Computed values

m-hafnium dioxide, W_Hf-Sc_Hf associate, charge +2, spin 1/2, about C1 symmetry, nucleus: W with 7 O at 1.85 to 2.25 Å, part of the defect, 3.66 Å from the atom with the most spin | DFT-HSE06 (remark: transition-metal guests' couplings missed their lab check; the isotropic part lacks core polarization; in a test radical the isotropic part was over 25% off the all-electron value) | axial part b of the tungsten-183 hyperfine interaction (A∥ = a_iso + 2b): 0.12 MHz